amorphous indium zinc oxide with an atomic In:Zn ratio of 1:3, O atom (bonded to 4 Zn; 3.63 Å from the defect) at interstitial H (charge -1; as a hydroxyl; nearest metals Zn at 2.4 Å, Zn at 2.4 Å, In at 2.5 Å, In at 2.6 Å and Zn at 3.4 Å); DFT-r2SCAN (remark: not checked against measurements; a learned potential made the glass; it may ionize in a larger cell; metals trap two of the electrons, and in HSE06 such forms are almost never as stable as charge +1; without the cell's charged background, about 0.2 eV higher per unit of positive charge; with the core hole its sign may differ); O 1s XPS binding energy shift (initial-state approximation) referenced to the mean of all O sites in the defect-free film: 0.03 eV; initial-state chemical shift of the O 1s XPS binding energy from the same atom's defect-free value: -0.20 eV
InGaZnO4 (amorphous), O atom (neighbours Ga at 1.86 Å (which has 4 O), Ga at 1.88 Å (4 O), Zn at 1.98 Å (4 O); 2.56 Å from the defect) at interstitial H (charge -1; as H on metal; nearest metals Ga at 1.6 Å, Ga at 2.1 Å, Zn at 3.3 Å, In at 3.3 Å and Ga at 3.3 Å); DFT-r2SCAN (remark: not checked against measurements; a learned potential made the glass; usually not the lowest form at this charge; without the cell's charged background, about 0.2 eV higher per unit of positive charge; with the core hole its sign may differ); O 1s XPS binding energy shift (initial-state approximation) referenced to the mean of all O sites in the defect-free film: -0.40 eV; initial-state chemical shift of the O 1s XPS binding energy from the same atom's defect-free value: -0.35 eV
amorphous indium gallium zinc oxide with an atomic ratio of In:Ga:Zn = 2:1:1, O atom (bonded to 1 In, 1 Ga and 1 Zn; 3.95 Å from the defect) at interstitial H (charge -1; as H on metal; nearest metals Zn at 1.6 Å, Ga at 1.8 Å, In at 3.0 Å, In at 3.2 Å and Zn at 3.3 Å); DFT-r2SCAN (remark: not checked against measurements; a learned potential made the glass; usually not the lowest form at this charge; without the cell's charged background, about 0.2 eV higher per unit of positive charge; with the core hole its sign may differ); O 1s XPS binding energy shift (initial-state approximation) referenced to the mean of all O sites in the defect-free film: -0.86 eV; initial-state chemical shift of the O 1s XPS binding energy from the same atom's defect-free value: -0.02 eV
amorphous indium zinc oxide with an atomic In:Zn ratio of 1:1, O atom (bonded to 3 In and 1 Zn; to 2 In and 1 Zn without the defect; 3.01 Å from the defect) at an O vacancy holding one H (charge +1; as H on metal; the missing O was bonded to 2 In and 1 Zn; nearest metals In at 2.0 Å, Zn at 2.1 Å, In at 2.2 Å, In at 3.1 Å and Zn at 3.7 Å); DFT-r2SCAN (remark: not checked against measurements; a learned potential made the glass; without the cell's charged background, about 0.2 eV higher per unit of positive charge; with the core hole its sign may differ); O 1s XPS binding energy shift (initial-state approximation) referenced to the mean of all O sites in the defect-free film: 0.29 eV; initial-state chemical shift of the O 1s XPS binding energy from the same atom's defect-free value: 0.14 eV
amorphous indium gallium zinc oxide with an atomic ratio of In:Ga:Zn = 2:2:1, O atom (bonded to 2 In and 2 Zn; 3.03 Å from the defect) at interstitial H (charge -1; as a hydroxyl; nearest metals In at 2.6 Å, In at 2.6 Å, In at 2.8 Å, Zn at 3.1 Å and In at 3.2 Å); DFT-r2SCAN (remark: not checked against measurements; a learned potential made the glass; metals trap two of the electrons, and in HSE06 such forms are almost never as stable as charge +1; includes a lasting rearrangement of the glass; without the cell's charged background, about 0.2 eV higher per unit of positive charge; with the core hole its sign may differ); O 1s XPS binding energy shift (initial-state approximation) referenced to the mean of all O sites in the defect-free film: -0.23 eV; initial-state chemical shift of the O 1s XPS binding energy from the same atom's defect-free value: -0.05 eV
amorphous In-Zn oxide (In:Zn = 1:2), O atom (bonded to 3 In and 1 Zn; 2.65 Å from the defect) at an O vacancy holding one H (charge -1; as H on metal; the missing O was bonded to 2 In and 2 Zn; nearest metals Zn at 1.9 Å, Zn at 2.0 Å, In at 2.2 Å, In at 2.4 Å and Zn at 3.3 Å); DFT-r2SCAN (remark: not checked against measurements; a learned potential made the glass; it may ionize in a larger cell; metals trap two of the electrons, and in HSE06 such forms are almost never as stable as charge +1; without the cell's charged background, about 0.2 eV higher per unit of positive charge; with the core hole its sign may differ); O 1s XPS binding energy shift (initial-state approximation) referenced to the mean of all O sites in the defect-free film: -0.04 eV; initial-state chemical shift of the O 1s XPS binding energy from the same atom's defect-free value: 0.04 eV
amorphous indium gallium zinc oxide with an atomic ratio of In:Ga:Zn = 1:1:2, O atom (bonded to 1 In and 3 Zn; 2.69 Å from the defect) at an O vacancy holding two H (charge 0; as two H on metals; the missing O was bonded to 1 In and 3 Zn; nearest metals Zn at 1.8 Å, In at 2.1 Å, Zn at 2.1 Å, Zn at 2.6 Å and Zn at 3.5 Å); DFT-r2SCAN (remark: not checked against measurements; a learned potential made the glass; with the core hole its sign may differ); O 1s XPS binding energy shift (initial-state approximation) referenced to the mean of all O sites in the defect-free film: -0.05 eV; initial-state chemical shift of the O 1s XPS binding energy from the same atom's defect-free value: -0.11 eV
amorphous In-Ga oxide (In:Ga = 1:5), O atom (bonded to 3 Ga; 3.10 Å from the defect) at interstitial H (charge +1; as a hydroxyl; nearest metals Ga at 2.4 Å, Ga at 2.5 Å, In at 2.7 Å, Ga at 2.8 Å and Ga at 3.0 Å); DFT-r2SCAN (remark: not checked against measurements; a learned potential made the glass; without the cell's charged background, about 0.2 eV higher per unit of positive charge; with the core hole its sign may differ); O 1s XPS binding energy shift (initial-state approximation) referenced to the mean of all O sites in the defect-free film: 0.23 eV; initial-state chemical shift of the O 1s XPS binding energy from the same atom's defect-free value: 0.06 eV